Simulation summary

Formula & Symmetry & Theory & Result \\
\hline
Nb$_{3}$Ta$_{2}$Ti$_{2}$ & C2/m & r2SCAN & density of states at the Fermi level 1.56 per eV per atom \\
IrRuMn$_{2}$Ti$_{2}$Si$_{2}$ & P$\bar{4}$m2 & r2SCAN & Mn–Si nearest-neighbor distance 2.53 Å; Ti–Mn nearest-neighbor distance 2.53 Å; Ti–Ru nearest-neighbor distance 2.53 Å; Ir–Si nearest-neighbor distance 2.56 Å \\
PuCuBaTe$_{3}$ & Cmcm & HSE06 & calculated smallest direct gap 0.98 eV \\
Ba2MnCrO6 & C2/m & r2SCAN+U & hole effective mass m$_{h}$* at 4° from [001] 2.1 mₑ; hole effective mass at 4° from the normal to the bc plane 7.2 mₑ; m$_{h}$* along b 17 mₑ \\